{"compound": "substrate-free ZrO2 film with a thickness of 6 cation layers, cut parallel to the (001) plane of the polar Pca21 crystal", "system": "polar axis: c, cell area: 27 Å², NH3 uptake: 1 per face per cell, face labels: as-cut polarization", "method": "r2SCAN+rVV10", "remark": "not checked against measurements; the film left that phase as it relaxed, and what it became depends on the search", "mean bond length of NH3 bound to 1 cation (at the polarization's positive face) [Å]": 2.36, "mean Bader charge of NH3 bound to 1 cation (at the polarization's positive face) [e]": 0.07, "mean bond length of O bound to 2 cations (at the polarization's positive face) [Å]": 1.99, "mean Bader charge of O bound to 2 cations (at the polarization's positive face) [e]": -1.25, "mean bond length of O bound to 4 cations (at the polarization's positive face) [Å]": 2.22, "mean Bader charge of O bound to 4 cations (at the polarization's positive face) [e]": -1.38}
{"compound": "chlorine-passivated Si(100)-2×1 surface with one chlorine atom on each dimer atom", "system": "etch step (*Si)2(*SiCl)SiCl + H2O(g) + H2O(g) → (*Si)2(*SiCl)Si(OH) + HCl(g) + H2O(g) (H2O replacing Cl, with a second H2O as the proton's relay), cell area 1.18 nm²", "method": "HSE06-D3(BJ)//r2SCAN+rVV10 with a ωB97M-V cluster correction", "remark": "r2SCAN+rVV10 missed its lab check on barriers", "activation barrier (from the adsorbed state) [eV]": 0.31, "transition-state energy (relative to the separated reactants) [eV]": -0.08, "reverse barrier (from the adsorbed products) [eV]": 0.42, "overall barrier (largest rise from any state to a later one, desorption included) [eV]": 0.66}
{"compound": "the reaction cyclo[C(CH3)CH2CH2CH2CH]* → cyclo[C(CH3)CH2CH2CHCH]* + H* on Sc/Si-terminated ScSi(010) (axes c < a < b)", "method": "optB88-vdW//rev-vdW-DF2", "remark": "the same calculation in rev-vdW-DF2 missed its lab check; the program warned about an electronic state", "activation barrier from the adsorbed reactant [eV]": 0.66, "energy of the transition state relative to the gas-phase reactant [eV]": -0.30}
{"compound": "germanium-doped P6₃mc ZnO with 2.08% substitution on the zinc sublattice (8.8×10²⁰ dopant atoms/cm³)", "system": "periodic dopants in charge state q = 0, undoped lattice parameters from r2SCAN, w/o SOC", "method": "HSE06 on r2SCAN geometries", "remark": "this method missed its lab check", "optical effective mass along c (undoped host with as many electrons in rigid bands) [m_e]": 0.482, "optical effective mass perpendicular to c (undoped host with as many electrons in rigid bands) [m_e]": 0.501}
{"compound": "anatase TiO2", "space_group": "I41/amd", "system": "Cu on Ti's site, charge -2, spin 1/2, about C2v symmetry, nucleus: Cu with 6 O at 1.95 to 2.32 Å, part of the defect and with the most spin", "method": "r2SCAN on HSE06 geometries", "remark": "transition-metal guests' couplings missed their lab check; the orbital term is left out, and may be large", "axial ⁶³Cu hyperfine coupling b (A∥ = a + 2b) [MHz]": -254}
{"compound": "non-crystalline In–Ga–Zn oxide with [In]:[Ga]:[Zn] = 2:3:1", "system": "nearest metal to an H on metal at an O vacancy holding one H (charge -1; with two electrons trapped on metals)", "method": "HSE06 ΔSCF on r2SCAN geometries", "remark": "not checked against measurements; a learned potential made the glass; most sites may ionize in a larger cell; some sites include a lasting rearrangement of the glass; most sites are probably less stable than at charge +1", "scatter (1σ) of the core-level Ga 2p binding-energy shift (over 6 sites where that is Ga) [eV]": 0.26}
{"compound": "gaseous TiCl4(AsH3)", "system": "name: (arsine)tetrachlorotitanium", "method": "ωB97M-V//ωB97X-D3(BJ)", "remark": "not checked against measurements; far from the other functionals", "adiabatic electron affinity [eV]": 3.12, "anion vertical detachment energy [eV]": 3.49}
{"compound": "Mo(110)-(2×1) with 0.5 ML of O in threefold hollow sites", "system": "surface Mo atom (bonded to 2 O and 10 Mo, and to C of the adsorbate; 1.0 Å below the adsorbate-free surface's top heavy atom; one of 2 alike) beside intact adsorbed CoCp(CO)2, surface concentration Γ = 0.89 nm⁻²", "method": "r2SCAN on r2SCAN+rVV10 geometries", "Bader charge of Mo (ground state) [e]": 0.72, "Bader charge of Mo (with the core hole, counting its charge) [e]": 0.27, "range of the initial-state Mo 3d5/2 shifts over the like atoms (highest less lowest) [eV]": 0.13}
{"compound": "amorphous In-Ga mixed oxide with a molar In-to-Ga ratio of 2:1", "system": "O atom (bonded to 3 In and 1 Ga; 2.40 Å from the defect) at interstitial H (charge -1; as H on metal; nearest metals In at 1.9 Å, In at 2.0 Å, In at 2.4 Å, Ga at 2.7 Å and Ga at 3.2 Å)", "method": "LAK on r2SCAN geometries", "remark": "such values missed their lab check; a learned potential made the glass; usually not the lowest form at this charge", "quadrupole coupling C_Q of ¹⁷O [MHz]": -1.98}
{"compound": "an isolated pair of neutral Mn and Rb atoms", "system": "lowest electronic state found, relative to the separate atoms", "method": "scalar-relativistic r2SCAN", "remark": "not checked against measurements", "interaction energy (3.25 Å apart) [eV]": -0.019, "interaction energy (3.5 Å apart) [eV]": -0.183}
{"compound": "silicon carbide (SiC)", "space_group": "P63mc, no. 186", "system": "B on Si's site at the quadruple Shockley stacking fault (4,4) on (0001), 4H crystal, Zhdanov numbers ordered toward the Si face, Q = -1, vs. the same defect on a hexagonal bulk site on the energetically favored side of the polar fault", "method": "HSE06 on r2SCAN geometries (VASP)", "remark": "not checked against measurements; uncertain by about 0.01 eV from the potential step across the fault", "site energy (0.9 Å from the fault's middle towards the anion face, in hexagonal stacking) [eV]": 0.130, "site energy (1.6 Å from the fault's middle towards the cation face, in cubic stacking) [eV]": 0.166, "site energy (4.1 Å from the fault's middle towards the cation face, in cubic stacking) [eV]": 0.109}
{"compound": "BN", "space_group": "F-43m", "system": "vacancy on N's site, charge +3, no free-carrier scattering", "method": "r2SCAN + T-matrix and Boltzmann transport", "remark": "this method missed its lab check on dopants that give free carriers; the defect's scattering is probably a little low; a lower structure may have been missed; this charge state may not be the stable one", "lattice thermal conductivity at 300 K (1e17 defects/cm³) [W/(m K)]": 812, "lattice thermal conductivity at 300 K (1e18 defects/cm³) [W/(m K)]": 794, "lattice thermal conductivity at 300 K (1e19 defects/cm³) [W/(m K)]": 663, "lattice thermal conductivity at 300 K (1e20 defects/cm³) [W/(m K)]": 333, "lattice thermal conductivity at 300 K (1e21 defects/cm³) [W/(m K)]": 116}